When a free-standing (100) film of 6 cation layers cut from antipolar orthorhombic (Pbca) HfO2 (indexed on a 10.0 × 5.2 × 5.0 Å cell, in-plane lattice relaxed, with areas as cut, bare) is calculated with HSE06 on r2SCAN+rVV10 geometries (remark: this method missed its lab check; the k-mesh can miss a band edge), the E$_{vac}$ − E$_{VBM}$(bulk) averaged over both surfaces is 8.82 eV.

When a freestanding Hf$_{0.5}$Zr$_{0.5}$O$_2$ membrane with (001) faces and 6 cation layers, derived from the polar oIII polymorph (Pca2_1) (after uptake of 1 NH$_3$ on each of the two surfaces of a 26 Å² cell, polar axis [001], Hf and Zr occupying alternate planes, face polarity assigned from the original cut) is calculated with one-shot HSE06 on r2SCAN+rVV10 orbitals and geometries (remark: not checked against measurements; the film left that phase as it relaxed, and what it became depends on the search; sensitive to the arrangement of H; the k-mesh can miss a band edge), the ionization potential (IP) on the positive-polarization side is 6.17 eV, the ionization energy (IE) at the face with negative polarization charge is 6.15 eV, the EA (positive polar face) is 1.08 eV, the E$_{vac}$ − E$_{CBM}$ at the negative polar face is 1.06 eV and the calculated band-gap energy (counting any surface states) is 5.1 eV.

When a substrate-free ZrO$_2$ film 6 cation layers thick, cut parallel to the (110) plane of the tetragonal P42/nmc crystal (indices in the a, b, c = 3.6, 3.6, 5.2 Å setting, adsorbate-free) is calculated with one-shot HSE06 on r2SCAN+rVV10 orbitals and geometries (remark: not checked against measurements; it may have no barrier to the lower form; only metastable; the k-mesh can miss a band edge), the average ionization potential of the two surfaces is 8.18 eV, the depth of the conduction band minimum below the vacuum level, averaged over both faces is 3.35 eV and the calculated band-gap energy (counting any surface states) is 4.8 eV.